First-principles data

r2SCAN+rVV10 gives SbSeS [Cm] (remark: doubtful: it includes the strain energy of another functional's geometry) a mixing enthalpy with respect to C2/m SbSe2 and C2/m SbS2 of 9.789 meV atom⁻¹.